Computed values

compound  space group  theory  B0 [GPa]
Be6GeO8  P-42m  r2SCAN  188
TiMgCu2O4  C2/m, no. 12  r2SCAN+U  144